Computed values

| formula | symmetry | functional | remark | result |
|---|---|---|---|---|
| hexagonal MgB2 | - | HSE06+SOC | - | undoped Seebeck coefficient with scattering by density of states (300 K) 1 μV/K; undoped Seebeck coefficient with scattering by density of states (600 K) 3 μV/K; undoped Seebeck coefficient with scattering by density of states (900 K) 2 μV/K |
| AgNbP2O8 | C2/m, no. 12 | r2SCAN+SOC | The holes are so heavy that they may hop rather than move in bands, which the calculation assumes | undoped Seebeck coefficient with scattering by density of states (900 K) -998 μV/K |
| AgCuO2 | C2/m | HSE06+SOC | - | undoped Seebeck coefficient with scattering by density of states (600 K) -271 μV/K; undoped Seebeck coefficient with scattering by density of states (900 K) -216 μV/K |
| CdAl4P4Se | R3m | r2SCAN+SOC | - | undoped Seebeck coefficient with scattering by density of states (900 K) -658 μV/K |